{"compound": "tetragonal PbBe2Ge2", "space_group": "No. 129", "system": "+4.5% uniaxial strain along [100], other dimensions held", "method": "DFT (LDA)", "mean distance to the closest neighbouring atom [Å]": 2.527, "shortest Pb–X distance (X in the first shell) [Å]": 3.103, "longest Pb bond length in the first coordination shell [Å]": 3.374}